Simulation summary

MgAl2O4 spinel (Fd-3m), +1.2% uniaxial strain along [111]
functional: r2SCAN+D3(BJ)
static dielectric constant: 8
measured: unstrained MgAl2O4 (Fd-3m): static permittivity = 8.2

tetragonal Al2In2CaBaTe8 (P422, no. 89)
functional: r2SCAN+D4
static dielectric constant: 12

tetragonal BiAgFr2Br2Cl4 (I4/mmm, no. 139)
functional: r2SCAN+D4
static dielectric constant: 11

CsRb2KS2 (P-4m2), +3.6% uniaxial strain along [100], other dimensions held
functional: r²SCAN
static dielectric constant: 7